DFT results

| Crystal | Space group | Case | Functional | Remark | Result |
|---|---|---|---|---|---|
| zinc-blende GaAs | F-43m | As on Ga's site next to N on As's site, charge 0, C3v symmetry | RPBE at r²SCAN's lattice | - | mean N–Ga distance over 3 neighbors of the defect N atom in a 64-site cell with one k-point 1.948 Å |
| Ta2C | P-3m1 | N trapped at a vacancy of Ta, N next to 5 Ta and 1 C, host C displaced off the lattice sites | RPBE on rescaled r²SCAN geometries | not checked against measurements | vacancy trapping energy of interstitial nitrogen neglecting zero-point energy (positive when trapping is favorable) 1.25 eV; N–vacancy binding energy (relative to interstitial N, positive for attraction, with r2SCAN ZPE correction) 1.25 eV |
| β-Si3N4(0001) (6.0 NH2/nm², 6.0 NH/nm²) | - | C atom (in a molecule with no bond to the surface; bonded to 3 H and C; one of 8 alike) of intact adsorbed Hf(NEt2)4, adsorbate coverage of 0.67 per nm² | r²SCAN on r²SCAN+rVV10 geometries | - | Bader charge on C in the ground state 0.03 e; final-state partial charge on C from Bader analysis, including the charge of the core hole -1.09 e; screening electrons gained by the adsorbate with the core hole (Bader count, which overstates charge transfer) 0.05; highest minus lowest initial-state C 1s core-level shift (CLS) among like atoms 0.22 eV |
| dissociation of adsorbed cyclo[CH2CHCHCH2CHCHCHCH] into cyclo[CH2CHCHCHCHCHCHCH]* and H* on Rh(100) | - | - | rev-vdW-DF2 | not checked against measurements | reaction energy relative to isolated adsorbed species, without coadsorbate interactions -0.48 eV |